First-principles data

compound, system, method, remark, ¹⁷⁷Hf isotropic hyperfine parameter a_iso [MHz], ¹⁷⁷Hf dipolar HFC A_dip (A∥ = A_iso + 2A_dip) [MHz]
monoclinic HfO2, "Al–Cu defect pair (Al_{Hf}–Cu_{i}), charge +1, spin 1/2, about C1 symmetry, nucleus: Hf with 7 O at 2.07 to 2.22 Å and 1 Cu at 2.69 Å, 2.69 Å from the atom with the most spin", r2SCAN on HSE06 geometries, hardly checked against measurements for such a metal; the isotropic part lacks core polarization, -4.63, -0.24